DFT results

1. 3R-NbSe2 (R3m), -1% uniaxial strain along [11-20]: rVV10 (remark: without LO-TO splitting) top optical phonon 267 cm⁻¹